{"compound": "SnTl2Rb2Br6", "space_group": "C2/m, monoclinic", "method": "r2SCAN+rVV10", "average electron effective mass [m_e]": 0.51}
{"compound": "NiTi4Hf", "space_group": "P4/mmm, tetragonal", "method": "r2SCAN", "imaginary part of the interband dielectric function at 0.5 eV": 84, "imaginary part of the interband dielectric function at 0.75 eV": 63, "imaginary part of the interband dielectric function at 1 eV": 51, "imaginary part of the interband dielectric function at 1.25 eV": 41, "imaginary part of the interband dielectric function at 1.5 eV": 32, "imaginary part of the interband dielectric function at 2 eV": 17}
{"compound": "Fe3Co", "space_group": "Cmmm", "method": "r2SCAN", "volume-normalized absorption cross section of a small nanosphere in water (400–700 nm) [μm²/μm³]": 14, "volume-normalized absorption cross section of a small nanosphere in water (700–1350 nm) [μm²/μm³]": 5.9}
{"compound": "Bi2CeK3Se6", "space_group": "C2/m, monoclinic", "method": "r2SCAN+rVV10", "spacing between the uppermost valence band and the next one of like spin [eV]": 1.41, "ΔE to VB top of opposite spin [eV]": 1.41}